First-principles data

When a Ga atom (with a share of the trapped electrons; neighbours O at 1.84, 1.89 and 2.04 Å; H at 2.20 Å; nearest metal Ga at 2.39 Å; 1.92 Å from the defect) at an O vacancy holding one H (charge -1; as H on metal; the missing O was bonded to 3 Ga; nearest metals Ga at 1.9 Å, Ga at 2.0 Å, Ga at 2.5 Å, Ga at 2.9 Å and Zn at 3.0 Å) in amorphous Ga-Zn oxide (Ga:Zn = 5:1) is calculated with LAK ΔSCF on r2SCAN geometries (remark: not checked against measurements; a learned potential made the glass; metals trap two of the electrons; includes a lasting rearrangement of the glass; without the cell's charged background, about 0.2 eV higher per unit of positive charge), the Ga 2p XPS binding energy shift vs. the mean over Ga atoms in the defect-free film is -0.93 eV.
When H at an interstitial site complexed with an O dopant on a P site in 3C-gallium monophosphide (charge +2, atom: Ga with 1 O at 2.06 Å and 3 P at 2.32 to 2.38 Å, 2.1 Å from the defect) is calculated with HSE06 ΔSCF on r2SCAN geometries (remark: such values missed their lab check, which had only other elements; one k-point can split like atoms by about 0.3 eV), the Ga 2p XPS chemical shift relative to the defect-free host is 1.03 eV.
When a Ga atom (bonded to 4 O at 1.80 to 1.89 Å; 1.2 Å from the defect's centre; 0.8 Å into the amorphous InGaZnO4 from the interface) at an O vacancy with added 2 H (charge +4; 1.9 Å into the amorphous InGaZnO4 from the interface) in a stack of a-Al2O3/a-InGaZnO4 stack is calculated with r2SCAN ΔSCF on HSE06 geometries (remark: atoms' shifts narrowly missed their lab check; one small model of the interface; includes a wider rearrangement of the stack; atoms move off their sites; the passivant doesn't stay bonded at the defect), the Ga 2p CLS vs. mean BE inside defect-free a-InGaZnO4 is 1.77 eV.
When a Ga atom (bonded to 3 N at 1.93 to 1.94 Å; 2.0 Å from the defect's centre; 6.2 Å into the GaN from the interface at the Ga face (0001) of GaN) at an N vacancy (charge +1; 6.2 Å into the GaN from the interface at the N face (000-1) of GaN) in a stack of fully strained Al0.25Ga0.75N epilayer on GaN(0001) is calculated with PBEsol ΔSCF on HSE06 geometries (remark: atoms' shifts narrowly missed their lab check; one small model of the interface; the alloy is an ordered stand-in), the EB(Ga 2p) − ⟨EB⟩(Ga 2p inside defect-free GaN) is 0.50 eV, the Ga 2p initial-state shift with respect to the average binding energy in the interior of the GaN without the defect is 0.91 eV and the screening contribution to the Ga 2p core-level shift, referenced to the average inside the GaN without the defect is -0.41 eV.
When a Ga atom (neighbours O at 1.84, 1.87 and 1.93 Å; H at 1.58 Å; nearest metal In at 3.05 Å; 1.58 Å from the defect) at an O vacancy holding one H (charge +1; as H on metal; the missing O was bonded to 1 In, 2 Ga and 1 Zn; nearest metals Ga at 1.8 Å, In at 2.3 Å, Ga at 2.8 Å, Zn at 2.9 Å and Zn at 3.2 Å) in amorphous In-Ga-Zn oxide (In:Ga:Zn = 1:4:1) is calculated with r2SCAN ΔSCF (remark: not checked against measurements; a learned potential made the glass; without the cell's charged background, about 0.2 eV higher per unit of positive charge), the Ga 2p XPS binding energy shift vs. the mean over Ga atoms in the defect-free film is 0.53 eV.
We ran HSE06 ΔSCF on r2SCAN geometries on a Ga atom (with a share of the trapped electrons; neighbours O at 1.89, 1.90 and 1.94 Å; nearest metal In at 2.66 Å; 1.97 Å from the defect) at an O vacancy holding one H (charge -1; as H on metal; the missing O was bonded to 1 In and 2 Ga; nearest metals Ga at 2.0 Å, Ga at 2.2 Å, In at 2.3 Å, In at 2.8 Å and In at 3.5 Å) in amorphous In-Ga-O with In:Ga = 1:1 (remark: not checked against measurements; a learned potential made the glass; metals trap two of the electrons, and in HSE06 such forms are almost never as stable as charge +1; includes a lasting rearrangement of the glass; without the cell's charged background, about 0.2 eV higher per unit of positive charge) and found that its Ga 2p XPS binding energy shift vs. the mean over Ga atoms in the defect-free film is -0.57 eV.
We ran r2SCAN ΔSCF on a Ga atom (neighbours O at 1.86, 1.90 and 1.90 Å; H at 1.55 Å; nearest metal Ga at 2.77 Å; 1.55 Å from the defect) at interstitial H (charge -1; as H on metal; nearest metals Ga at 1.5 Å, Zn at 2.4 Å, Ga at 2.5 Å, Ga at 2.9 Å and Ga at 3.3 Å) in amorphous Ga-Zn-O with Ga:Zn = 2:1 (remark: not checked against measurements; a learned potential made the glass; usually not the lowest form at this charge; without the cell's charged background, about 0.2 eV higher per unit of positive charge) and found that its Ga 2p XPS binding energy shift vs. the mean over Ga atoms in the defect-free film is -0.07 eV.
We ran r2SCAN ΔSCF on a Ga atom (neighbours O at 1.83, 1.83 and 1.84 Å; H at 1.57 Å; nearest metal Ga at 2.96 Å; 1.57 Å from the defect) at interstitial H (charge -1; as H on metal; nearest metals Ga at 1.6 Å, Zn at 1.8 Å, Ga at 2.9 Å, Ga at 3.2 Å and In at 3.4 Å) in amorphous In-Ga-Zn oxide (In:Ga:Zn = 3:2:1) (remark: not checked against measurements; a learned potential made the glass; usually not the lowest form at this charge; without the cell's charged background, about 0.2 eV higher per unit of positive charge) and found that its Ga 2p XPS binding energy shift vs. the mean over Ga atoms in the defect-free film is -0.16 eV.